1. MnCuCdIn (P4mm): LDA (remark: doubtful: it includes the strain energy of another functional's geometry) formation enthalpy 0.25 eV/atom
2. GaS, 2D form: optB88-vdW formation enthalpy -0.75 eV/atom
3. PtClBr, sheet, two layers, parallel, Br over Br: r2SCAN+rVV10 (remark: doubtful) E$_{vac}$ − E$_{F}$ 5.39 eV
4. Ni$_{2}$Pt$_{2}$CoFeMn$_{2}$ (P4mm, tetragonal), 1/1 SL: SevenNet-l3i5 (machine-learned potential) (remark: doubtful: it relaxed to a cell whose proportions differ from the given one's by over 8%) formation enthalpy -0.07 eV/atom
5. InCuO$_{2}$ (P3m1, trigonal): MACE-MPA-0 (machine-learned potential) formation enthalpy -1.00 eV/atom
6. ZrSeTe, 2D form, bilayer, 180° twist, Te on top of Zr: LDA (remark: doubtful: the gap is so narrow that the bands may be crossed or inverted) calculated band-gap energy 0.13 eV
7. PtSe2, sheet, two layers, parallel, Se over Pt: HSE06 IP 5.65 eV
8. SnZn$_{2}$Ru$_{4}$Ge (P4/mmm, tetragonal), 3/3 SL: PBEsol formation enthalpy -0.05 eV/atom